Calculated properties

At the N12 level, orthorhombic Li3NpS4 [Fmmm, #69] shows a net magnetic moment of 0.25 μB/atom. At the PBEsol+DMFT level, tetragonal MnFe2PdNi2 [P4mm, #99] shows a largest lasting moment of a d shell in the paramagnet of 3.631 μB and a largest instantaneous moment of a d shell of 3.766 μB. According to DFT-PBEsol, tetragonal Cd2Sn2STe3 [P4mm, #99] has a reflectance at 589 nm of 57.52 %, a refractive index at 193 nm of 1.152 and an extinction coefficient at 193 nm of 1.896. At the rev-vdW-DF2 level, tetragonal Np4O4IBr3 [I4mm, #107] shows a formation energy of -2.39 eV/atom. At the DFT-PBEsol level, Fe5RuPd4 [Cmmm] (-1% biaxial strain in the (100) plane) shows a calculated band gap of 0.00 eV. At the vdW-DF-C09 level, H2MnO2 [C2/m] (-3% biaxial strain in the (001) plane) shows a net magnetic moment of 0.00 μB/atom. According to r2SCAN+rVV10, monoclinic B4N2PSb [Cm, #8] has a calculated band gap of 0.00 eV. According to DFT (r2SCAN), hexagonal AuZn5 [P-62m, #189] has a formation energy of -0.12 eV/atom.